DFT (r2SCAN) gives V on Al's site in NiAl (Pm-3m) (remark: not checked against measurements) a relative formation energy of V (most stable site = 0) under extreme Ni-rich conditions, at which a native defect forms at no energy cost of 0.00 eV, a relative formation energy of V (most stable site = 0) under extreme Al-rich conditions, at which a native defect forms at no energy cost of 0.63 eV and a formation energy above that of the most favorable V site, for chemical potentials at the middle of their allowed range of 0.00 eV.